crystal	space group	functional	result
RbCeCuSe₃	Cmcm, no. 63	a photodiode's simulation (drift-diffusion, with HSE06's gap and AMSET on r2SCAN's bands)	photodiode cut-off frequency 0.64 GHz; bandwidth-efficiency product 0.6333 GHz; J_sat 38.6 A/cm²
β-NaFeO2-type ZnGeN₂	-	r2SCAN meta-GGA	bulk modulus 186 GPa